{"formula": "bare RuAl(110) following sulfur adsorption, 16.0 × 10¹⁴ cm⁻² S added", "case": "reaction 1/2 S2(g) → S(surface), 1.00 nm² supercell", "xc": "rev-vdW-DF2//r2SCAN+rVV10", "remark": "r2SCAN+rVV10 missed its lab check; a rebuilt layer, which a real surface needn't reach; r2SCAN+rVV10's magnetism here may be an artefact", "average ΔE of reaction over the coverage range from zero to the present coverage [eV]": -2.00, "mean energy change of the reaction on going from 12.0 nm⁻² to this coverage [eV]": -1.36}
{"formula": "an interstitial O2 molecule in amorphous In-Zn oxide (In:Zn = 1:2)", "case": "at a site beside a void where it rests at charge -1 as a superoxide ion, with O bonded to Zn at 2.08 Å, Zn at 2.15 Å, Zn at 2.49 Å, and O bonded to In at 2.22 Å, In at 2.47 Å, Fermi level at the conduction band minimum, against O2 gas", "xc": "HISS", "remark": "a learned potential made the glass; not checked against measurements, and a related check on crystals missed; without dispersion; one site in one model; includes a lasting rearrangement of the glass", "formation energy at charge -1 [eV]": 0.24}
{"formula": "monoclinic HfO2", "sg": "P21/c", "case": "interstitial B, charge +1", "xc": "r²SCAN", "O Bader charge averaged over 2 atoms located 1.4 Å from the center of the defect [e]": -1.50, "Hf Bader charge (one atom, 2.4 Å from the defect center) [e]": 2.54, "O Bader charge (one atom, 2.5 Å from the defect center) [e]": -1.33, "Bader charge of one O atom 2.6 Å from the defect center (lower value of the 2 types at that distance) [e]": -1.36, "O QTAIM charge (single atom, 2.6 Å from the defect centre, higher-valued of 2 site types there) [e]": -1.28, "Hf Bader charge (one atom, 2.6 Å from the defect center) [e]": 2.62}
{"formula": "O2 molecule at an interstitial site in amorphous InGaZnO with an In:Ga:Zn ratio of 1:1:4", "case": "charge 0, as a triplet O2 molecule, with O bonded to no metal, and O bonded to Zn at 2.38 Å", "xc": "r²SCAN", "remark": "a learned potential made the glass", "O–O bond distance [angstrom]": 1.230, "maximum harmonic wavenumber ν̃_max of the defect atoms, host held fixed [1/cm]": 1380, "Bader charge averaged over those O atoms [e]": -0.14}
{"formula": "asymmetric 22.6° grain boundary (13 -11 3)/(7 13 -9) (Σ13) in fcc Cu", "xc": "PBEsol + Landauer transport", "remark": "the same calculation in r2SCAN missed its lab check; a form of nearly equal energy has another resistance", "resistance-area product [fΩ m²]": 0.184, "mean electron reflectivity seen from the (13 -11 3) grain [%]": 19.1, "mean electron reflectivity seen from the (7 13 -9) grain [%]": 15.7, "Landauer conductance per unit area [×10¹⁵ S/m²]": 0.9445}
{"formula": "reaction MoHCp(CO)3(g) + 1/4 CH3CH(CH3)OH(g) → Mo(s) + 1/4 CH3C(CH3)O(g) + 13/8 CH2CHCCH(g) + 3/2 CO2(g)", "xc": "ωB97M(2) with measured sublimation enthalpies", "remark": "the same calculation in ωB97M-V missed its lab check", "ΔH_298K for the reaction [eV]": 2.81}
{"formula": "isolated slab with 6 metal-atom layers built from bulk ferroelectric Pca21 HfO2 in the (001) orientation", "case": "polar axis along c, 1×2 supercell (52 Å²) with 2 OH⁻ adsorbed on the positive surface and 2 H⁺ on the negative surface, 2 Lu substituting for Hf and 1 oxygen vacancy, dopants in the outermost cation layer of the negative polar surface", "xc": "LDA on r2SCAN+rVV10 geometries", "remark": "the same calculation in r2SCAN+rVV10 missed its lab check", "segregation energy from the film's middle (negative if favorable) [eV per Lu]": -0.252}
{"formula": "Σ25 (710)[001] symmetric tilt grain boundary in rock-salt TiN", "xc": "LAK + Landauer transport", "remark": "the same calculation in r2SCAN missed its lab check on pure metals' clean boundaries", "resistance-area product [fΩ m²]": 1.63, "electron reflection coefficient R (mean) [%]": 65.2, "Landauer conductance per unit area [×10¹⁵ S/m²]": 0.3995}
{"formula": "diamond cubic Si", "sg": "Fd-3m", "case": "Fe_Si center, charge +1, spin 3/2, about Cs symmetry, nucleus: Si with 3 Si at 2.33 to 2.37 Å and 1 Fe at 2.36 Å, 2.36 Å from the atom with the most spin", "xc": "HSE06", "remark": "not fully relaxed; may be spin-contaminated; not a gapped ground state in this method; sensitive to the k-mesh; the isotropic part lacks core polarization", "Fermi-contact hyperfine coupling a for silicon-29 [MHz]": 9.58, "²⁹Si anisotropic HFCC A_aniso (A∥ = A_iso + 2A_aniso) [MHz]": -0.89}
{"formula": "amorphous InGaZnO4", "case": "reaction Zn-O + H2O → Zn-OH + H-O of one molecule with one Zn-O bond, at one 2.05 Å bond picked for a low transition state, with the attacked Zn bonded to 4 O, and the leaving O to 2 Ga and 2 Zn at angles of 99°, 113° and 126° to the bond", "xc": "r2SCAN+rVV10", "remark": "this method missed its lab check on reaction energies; a learned potential made the glass; other bonds change too; the search is unsure in glasses with a metal", "change in Gibbs free energy on reaction at 1 bar per gaseous species and 25 °C [eV]": 0.11, "change in Gibbs free energy on reaction at 1 bar per gaseous species and 400 °C [eV]": 0.75, "change in Gibbs free energy on reaction at 1 bar per gaseous species and 900 °C [eV]": 1.57}
{"formula": "amorphous oxide with a metal composition of In:Ga:Zn = 4:1:1", "case": "In atom (with a share of the trapped electrons; neighbours O at 2.15, 2.20, 2.26, 2.37 and 2.51 Å; nearest metal Ga at 2.81 Å; 1.71 Å from the defect) at an O vacancy holding one H (charge -1; as H on metal; the missing O was bonded to 3 In and 1 Zn; nearest metals Ga at 1.7 Å, In at 1.7 Å, In at 2.5 Å, In at 2.9 Å and Zn at 3.2 Å)", "xc": "LAK on r2SCAN geometries", "remark": "such values missed their lab check, which had only other elements; a learned potential made the glass; metals trap two of the electrons, and in HSE06 such forms are almost never as stable as charge +1", "C_Q (e²qQ/h) of ¹¹⁵In [MHz]": -205, "EFG asymmetry parameter η": 0.28}
{"formula": "VSi2", "sg": "P6222", "case": "silicon-on-vanadium-site plus vanadium monovacancy pair", "xc": "RPBE + transition-state theory with r2SCAN vibrations", "remark": "the same calculation in r2SCAN missed its lab check on diffusion in compounds; a lower path may exist; uses lower magnetic states in which it wasn't relaxed", "log10 of the basal-plane defect diffusion coefficient in cm²/s at 300 °C": -37.5}